DFT results

At the PBE+D3(BJ) level, a nanosheet of S$_3$Sb$_4$SeTe$_2$ (space group Pm, monoclinic) (thickness 1 layer) shows an average nearest-neighbor distance ⟨d$_{NN}$⟩ of 2.779 Å, a height difference Δz between the highest and lowest atoms of 6.998 Å, a lattice parameter a of 4.023 Å and a lattice constant b of 6.946 Å.

According to GGA-PBEsol, the orthorhombic Cu$_2$GeSe$_3$ (1 0 0) surface (4.0 Å thin film) has an average nearest-neighbor distance ⟨d$_{NN}$⟩ of 2.315 Å, a z$_{max}$ − z$_{min}$ of the slab's atomic positions of 2.576 Å and a closest atom–atom distance of 2.311 Å.

At the GGA-PBEsol level, the (100) surface of FeB-type TiSi (space group Pnma) (6.5 Å film) shows an average nearest-neighbor distance ⟨d$_{NN}$⟩ of 2.431 Å, a z$_{max}$ − z$_{min}$ of the slab's atomic positions of 4.814 Å and a closest atom–atom distance of 2.368 Å.

According to GGA-PBE, the GeN$_2$OSi (0 0 1) surface (space group P2$_1$, monoclinic) (9.7 Å thin film) has an average nearest-neighbor distance ⟨d$_{NN}$⟩ of 1.709 Å, a z$_{max}$ − z$_{min}$ of the slab's atomic positions of 8.004 Å and a closest atom–atom distance of 1.668 Å.

According to PBE+D3(BJ), a nanosheet of HfSe$_6$TaZr (space group Cm, monoclinic) (thickness 1 layer) has an average nearest-neighbor distance ⟨d$_{NN}$⟩ of 2.634 Å, a height difference Δz between the highest and lowest atoms of 3.282 Å, a lattice parameter a of 3.631 Å and a lattice constant b of 18.91 Å.

At the GGA-PBEsol level, the (101) surface of NiO (space group P42/mmc) (4.9 Å film) shows an average nearest-neighbor distance ⟨d$_{NN}$⟩ of 1.800 Å, a z$_{max}$ − z$_{min}$ of the slab's atomic positions of 3.503 Å and a closest atom–atom distance of 1.754 Å.

According to GGA-PBE, the B$_2$NbSc (1 0 0) surface (space group Pmn2$_1$, orthorhombic) (4.7 Å thin film) has an average nearest-neighbor distance ⟨d$_{NN}$⟩ of 2.052 Å, a z$_{max}$ − z$_{min}$ of the slab's atomic positions of 3.478 Å and a closest atom–atom distance of 1.733 Å.

According to GGA-PBE, the (11-20) surface of Be3CdS2Te2 (space group R3m) (5.9 Å film) has an average nearest-neighbor distance ⟨d$_{NN}$⟩ of 2.233 Å, a z$_{max}$ − z$_{min}$ of the slab's atomic positions of 4.452 Å and a closest atom–atom distance of 2.010 Å.

At the GGA-PBE level, the Cl$_2$Fe (1 0 0) surface (space group P4$_2$/mnm, tetragonal) (11.9 Å thin film) (remark: not the ground state) shows an average nearest-neighbor distance ⟨d$_{NN}$⟩ of 2.374 Å, a z$_{max}$ − z$_{min}$ of the slab's atomic positions of 11.96 Å and a closest atom–atom distance of 2.371 Å.

According to GGA-PBE, the pyrite IrTe$_2$ (0 0 1) surface (6.5 Å thin film) has an average nearest-neighbor distance ⟨d$_{NN}$⟩ of 2.646 Å, a z$_{max}$ − z$_{min}$ of the slab's atomic positions of 4.968 Å and a closest atom–atom distance of 2.641 Å.

According to GGA-PBE, the AlAs$_3$In$_4$P$_2$ (11-20) surface (space group R3m, rhombohedral) (6.4 Å thin film) has an average nearest-neighbor distance ⟨d$_{NN}$⟩ of 2.549 Å, a z$_{max}$ − z$_{min}$ of the slab's atomic positions of 4.938 Å and a closest atom–atom distance of 2.370 Å.

According to GGA-PBE, the AlBN$_2$ (11-20) surface (space group P3m1, trigonal) (5.7 Å thin film) has an average nearest-neighbor distance ⟨d$_{NN}$⟩ of 1.586 Å, a z$_{max}$ − z$_{min}$ of the slab's atomic positions of 4.995 Å and a closest atom–atom distance of 1.440 Å.